Compound	Symmetry	Case	Theory	Mean surface energy γ [J/m2]	Mean tensile surface stress τ (in-plane average) [N/m]
TmIrSn	P-62m	(0001) surface, ending in Tm3Ir over Ir2Sn3 and, on the other side, ending in Ir2Sn3 over Tm3Ir	r2SCAN meta-GGA	1.61	0.8
Li2Ca3N6	Pmma	(131) slab, outermost layer 2 Li, subsurface 2 Ca and, on the other side, outermost layer 2 Ca, subsurface Ca	r2SCAN meta-GGA	0.92	0.4
YNiCu4	P-6m2	(0001) slab, outermost layer YNiCu, subsurface 3 Cu and, on the other side, outermost layer 3 Cu, subsurface YNiCu	r2SCAN meta-GGA	1.70	1.2
GdPd2Ge2	I4/mmm	(101) slab, outermost layer Pd, subsurface Ge and, on the other side, outermost layer Gd, subsurface Pd	r2SCAN meta-GGA	1.34	0.8